At the r2SCAN-D4//ωB97X-D3(BJ) level, gaseous In(CH2tBu)Cl2 (name: dichloro(neopentyl)indium) (remark: not checked against measurements) shows a vertical IP of 9.49 eV, a vertical electron affinity of 0.27 eV, an adiabatic electron affinity Eea of 1.68 eV and a vertical detachment energy (VDE) of the anion of 2.56 eV.
At the r2SCAN-D4//ωB97X-D3(BJ) level, gaseous Nb(NH2)5 (name: pentaamidoniobium) (remark: not checked against measurements) shows a vertical IP of 7.87 eV, an adiabatic ionisation potential (AIP) of 7.33 eV, an adiabatic electron affinity Eea of 0.44 eV and a vertical detachment energy (VDE) of the anion of 0.95 eV.
According to PBE0-D3(BJ)//ωB97X-D3(BJ), gaseous ZrF4(C2H4) (name: (ethylene)tetrafluorozirconium) (remark: not checked against measurements) has a vertical IP of 11.48 eV, an IP_ad (cation is a complex of weakly interacting fragments) of 10.03 eV, an adiabatic electron affinity Eea of 1.23 eV and a vertical detachment energy (VDE) of the anion of 2.72 eV.
At the B2GP-PLYP-D3(BJ)//ωB97X-D3(BJ) level, gaseous MoF2 (name: molybdenum difluoride) (remark: not checked against measurements) shows a vertical IP of 8.90 eV and an adiabatic ionisation potential (AIP) of 8.75 eV.
At the ωB97M-V//ωB97X-D3(BJ) level, gaseous Rh(PH3) (name: (phosphine)rhodium) (remark: not checked against measurements) shows a vertical IP of 7.03 eV, an adiabatic ionisation potential (AIP) of 6.81 eV and a vertical electron affinity of 0.07 eV.
At the ωB97M-V//ωB97X-D3(BJ) level, gaseous GeHEt (name: ethylhydridogermanium) (remark: not checked against measurements) shows a vertical IP of 8.55 eV, an adiabatic ionisation potential (AIP) of 8.16 eV, a vertical electron affinity of 0.68 eV, an adiabatic electron affinity Eea of 0.76 eV and a vertical detachment energy (VDE) of the anion of 0.80 eV.
At the B2GP-PLYP-D3(BJ)//ωB97X-D3(BJ) level, gaseous W(NO) (name: nitrosyltungsten) (remark: not checked against measurements; a ground state's spin is unsure) shows a vertical IP of 8.08 eV, a vertical electron affinity of 1.70 eV, an adiabatic electron affinity Eea of 1.83 eV and a vertical detachment energy (VDE) of the anion of 1.81 eV.
At the PBE0-D3(BJ)//ωB97X-D3(BJ) level, gaseous Ta(O)Me3 (name: trimethyloxotantalum) (remark: not checked against measurements) shows a vertical IP of 9.98 eV, an adiabatic ionisation potential (AIP) of 9.40 eV, an adiabatic electron affinity Eea of 0.15 eV and a vertical detachment energy (VDE) of the anion of 0.82 eV.